Simulation summary

Within r2SCAN+rVV10, GdScO3 perovskite (biaxially strained (001) film, ε = -3%, space group P21/m) (remark: not checked against measurements) is found to have a mean bond distance around Gd of 2.344 Å, a d_min of Gd bonds of 2.222 Å, an effective coordination number (ECN) of gadolinium of 6.2, a max. Gd displacement from ideal site of 0.38 Å, a mean bond distance around Sc of 2.069 Å and a d_min of Sc bonds of 2.030 Å.